Hf2In5 (100) (P4/mbm), 5.1 Å thick / HSE06 / calculated energy gap 0.00 eV
Hf2S (11-20) (P-3m1), 5.1 Å thick / HISS+SOC / calculated energy gap 0.00 eV
Rb2ZrSb2 (Ibam) / HSE06 / calculated energy gap 0.83 eV
Ag2In3 (C2/m) / HISS / calculated energy gap 0.00 eV
Pd5Zn2Si (100) (Pbam), 13.4 Å thick / HSE12s / calculated energy gap 0.00 eV
Na5HCl4 (R-3m) / r2SCAN-L / calculated energy gap 4.36 eV
AgCu3, (110) slab, approx. thickness: 8 Å, orientation: {100} (parent cubic basis) / HSE03 / calculated energy gap 0.00 eV
SrFeCoSi2, (100) film, about 12 Å thick, with Ca for the outermost Sr / PBEsol / calculated energy gap 0.00 eV
Y2Se2Te (Immm) / HSE06 / calculated energy gap 2.22 eV
TiNbMo (11-20) (P3m1), 6.7 Å thick / HSE03+SOC / calculated energy gap 0.00 eV
Mg4CuGa (001) (C2/c), 9.5 Å thick / HSE06 / calculated energy gap 0.00 eV
Pt8Pd, (110) slab, ≈12-Å-thick layer, film plane {100} in the underlying cubic frame, outermost Pt exchanged for Ni / HSE12s / calculated energy gap 0.00 eV